First-principles data

| Crystal | Case | Theory | Remark | BE(Cu 2p3/2) relative to the Fermi edge with single-line experimental calibration [eV] | Cu 2p3/2 chemical shift referenced to the substrate's own Cu 2p3/2 line [eV] | Cu 2p3/2 XPS shift due to initial-state effects, measured from the substrate's own peak [eV] | ΔBE_final(Cu 2p3/2) vs. substrate peak [eV] |
|---|---|---|---|---|---|---|---|
| Cu(111) (clean surface) | surface Cu atom (bonded to H and 9 Cu, and to Si of the adsorbate; level with the adsorbate-free surface's top heavy atom; one of 2 alike) beside intact adsorbed SiH3(NMe2), coverage 1.14 × 10¹⁴ cm⁻² | r2SCAN ΔSCF on r2SCAN+rVV10 geometries | its lab check passed, but had no case like this | 933.37 | 0.57 | 0.77 | -0.20 |